Simulation summary

At the r2SCAN+D3(BJ) level, a neutral O-site vacancy (VO) (next to 2 Mg and 2 Sn) in MgO4Sn3 [Pmm2, No. 25] (32-atom cell) shows an avg. 1NN radial relaxation around the defect (+ outward, − inward) of 0.007 Å and a maximum change in position of a host atom of 0.140 Å.